compound & symmetry & system & theory & remark & result \\
\hline
the aqueous oxidation of the Ge-Si bond of Ge(SiH3)(OH)2-SiH3 (a cluster model of SiGe) by HO2⁻ & - & 3 further explicit waters, etchant at 1 mol/L, multistep oxidation & ωB97M-V/SMD//B3LYP-D4 & this method missed its lab check; no saddle was found, so a constrained structure stands in for it & electronic energy of the first saddle point (Ge–O bond formation) measured from the separated reactants -40.1 kJ/mol \\
α-PbO2-type polymorph of TiO2 with 2 substitutional Sc (Ti site) and 1 O vacancy per 16 TiO2 units & - & stress-free, lowest-energy arrangement identified & r2SCAN+rVV10 & this method missed its lab check; the rutile cell can't hold a distortion that may lower it; these methods wrongly put other TiO2 phases below rutile; the α-PbO2-type cell's phonons weren't tested & relative phase energy E − E(rutile) 4.4 meV per formula unit \\
rutile titanium dioxide & - & H interstitial, charge 0, spin 1/2, about C1 symmetry, nucleus: Ti with 6 O at 1.91 to 2.00 Å, 3.5 Å from the atom with the most spin & HSE & hardly checked against measurements for such a metal; much of the isotropic part may be the PAW potential's error; the orbital term is left out, and may be large & principal value of A(⁴⁷Ti) with the smallest magnitude -2.76 MHz; principal value of A(⁴⁷Ti) with the second-largest magnitude -3.04 MHz; ⁴⁷Ti principal hyperfine coupling constant (largest in magnitude) -4.48 MHz; core contribution to A_iso(⁴⁷Ti) 1.36 MHz \\
aqueous cleavage of the Si-C bond of Si(OH)3-CH2SiH3 (a cluster model of SiC or SiCO) by water (helped by ethylenediamine) & - & 3 additional explicit waters, etchant concentration 1 mol/L, associative mechanism, alternative to the lowest-energy path located & r2SCAN-D4/SMD//B3LYP-D4 & this method missed its lab check & effective activation Gibbs energy at 25 °C (maximum rise above the lowest preceding minimum, reactants included) 124.7 kJ/mol \\
dissociation step CHCC(a) → CH(a) + C2(a) on the Si-terminated CoSi2(111) slab with extra Si preadsorbed at an areal density of 16.1 nm⁻² & - & periodic surface cell of 1.12 square nanometres & harmonic transition-state theory on RPBE//rev-vdW-DF2 & the barrier may be too high, as the path starts above the reactants' lowest state; the surface itself rearranges & log10 of the rate constant of the forward reaction in s⁻¹ at 200 °C -15.9; log10 of the rate constant of the forward reaction in s⁻¹ at 300 °C -10.9; log10 of the rate constant of the forward reaction in s⁻¹ at 400 °C -7.4 \\
bare Cu(111) & - & HfCl4 adsorbed on a full inhibitor layer of 1,2,4-triazole (bound by triazole → C2H2N3* + ½ H2; 5.4 per nm²), less one molecule per cell,, 1.48 nm² cell & optB88-vdW//r2SCAN+rVV10 & not checked against measurements; the inhibitors move aside, over an unknown barrier & molecular ΔE_ads (negative for binding) -1.69 eV \\
hafnon (hafnium silicate) & - & vacancy–H defect pair (Vac_O–H_i), charge -2, spin 1/2, about C1 symmetry, nucleus: Si with 3 O at 1.70 to 1.72 Å, 2.7 Å from the atom with the most spin & r2SCAN on HSE06 geometries & the isotropic part lacks core polarization & A_iso(²⁹Si) 49.1 MHz; A_dip(²⁹Si) (A∥ = A_iso + 2A_dip) -7.47 MHz \\
isolated Ar⁰–Bi⁰ atom pair & - & most stable electronic state found, E = 0 for the dissociated atoms & scalar-relativistic Hartree-Fock & not checked against measurements; lacks spin-orbit coupling, which matters here & interatomic potential at 1.6 Å 23.80 eV; interatomic potential at 1.8 Å 12.49 eV; interatomic potential at 2 Å 7.037 eV; interatomic potential at 2.2 Å 4.400 eV; interatomic potential at 2.4 Å 2.962 eV; interatomic potential at 2.6 Å 1.766 eV \\
3C-SiC & F-43m & Pb on C's site, neutral & r2SCAN + T-matrix and Boltzmann transport & this method missed its lab check & critical defect density nc for a 10% loss of lattice thermal conductivity (LTC) at 300 K 1.9e+18 per cm³; critical defect density nc for a 50% loss of lattice thermal conductivity (LTC) at 300 K 3.2e+19 per cm³ \\
gas-phase dissociative ionization e⁻ + BCpCl2 → BCpCl + Cl⁺ + 2 e⁻ & - & - & PBE0-D3(BJ)//ωB97X-D3(BJ) & not checked against measurements & minimum energy thermochemically required for the reaction at 0 K 17.76 eV \\
a-SiO2 (4.1 OH/nm²) & - & reaction C6H12BO3* + H* → C6H13BO3 at a full inhibitor layer of pinacolborane (bound by HBpin + H* → BC6H12O2* + H2; 2.8 per nm²), 1.45 nm² periodic slab model & transition-state theory on rev-vdW-DF2//r2SCAN+rVV10 & r2SCAN+rVV10 missed its lab check on layers' densities and losses; one patch of a glass that a learned potential made; the loss may only thin the layer; the reference surface relaxed to a lower form; the slab has a lower form & log10 of the site-normalised net rate (s⁻¹) at 150 °C, parallel reactions not considered -6.2; log10 of the site-normalised net rate (s⁻¹) at 250 °C, parallel reactions not considered -2.6; log10 of the site-normalised net rate (s⁻¹) at 350 °C, parallel reactions not considered -0.2; log10 of the site-normalised net rate (s⁻¹) at 450 °C, parallel reactions not considered 1.5 \\
hydroxylated monoclinic ZrO2(-111), with 4.5 bridging OH per nm² & - & reaction O-H* + RuCpEt(CO)2 → O-RuEt(CO)2* + CpH (RuCpEt(CO)2 = dicarbonyl(cyclopentadienyl)(ethyl)ruthenium), 1.33 nm² cell & HSE06-D3(BJ)//r2SCAN+rVV10 & not checked against measurements & adsorbed-product state energy with respect to the isolated reactants 0.10 eV; overall energy change of reaction from isolated reactants to isolated products 1.11 eV; overall reaction energy, separated reactants to separated products (annealed surface) 0.50 eV; byproduct desorption energy, E_des 1.01 eV \\
hydroxyl-covered monoclinic HfO2(-111) with OH densities of 2.3 nm⁻² (terminal) and 2.3 nm⁻² (bridging) & - & O atom (bonded to H and P; donating an H bond to O; O-P 1.55 Å) of intact adsorbed BuPO3H2, coverage 0.76 × 10¹⁴ cm⁻² & r2SCAN on r2SCAN+rVV10 geometries & at best metastable, as a reacted form is lower & O Bader charge (ground state) -1.48 e; Bader charge on core-ionised O, counting the hole's positive charge -0.84 e; Bader electron gain ΔN of the adsorbate in response to core ionization (overestimates the transferred charge) 0.16 \\
ferroelectric lithium niobate & No. 161 & Ta interstitial & r²SCAN & the spin is unsure; a lower state may be missing & number of unpaired spins in charge state +4 1; number of unpaired spins in charge state +3 0.0 \\
amorphous Si40O40N18C10H14 cell representing SiOCN with 11 at.% H & - & one CO molecule, at one cell's bottleneck, in a ring of 9 Si, 3 C, 3 N and 3 O atoms, centred 2.23 Å from the nearest atom of the undisturbed glass, closest contact O to H 2.38 Å & PBE0-D3(BJ) on r2SCAN+rVV10 geometries & not checked against measurements; the glass is a bond-switching model; for the intact gas, which may also react with the glass; the barrier is only a lower bound for its path & Ea for permeation (highest transition state on the easiest route through the glass vs. the free gas) 0.68 eV; Ea for diffusion (highest transition state on the easiest route through the glass vs. the most stable site) 1.05 eV \\
aqueous half-reaction [Ni(OH)3(H2O)3] + e⁻ ⇌ [Ni(OH)3(H2O)3]⁻ & - & - & ωB97M-V/SMD//B3LYP-D4 with 12 explicit outer waters & the method's mean absolute error on like measurements is 0.19 V & standard-state reduction potential referenced to SHE 1.47 V \\